Simulation summary

[r2SCAN meta-GGA] HfNb₂VO₈ (Pmmm) (remark: doubtful: it includes the strain energy of another functional's geometry): energy of mixing from HfV3O8 and HfNb3O8 in the Pmmm structure = -67.33 meV/atom